First-principles data

With r2SCAN, we obtain for Ti$_{5}$Ge in Cmmm, #65 an incompressibility of 114 GPa.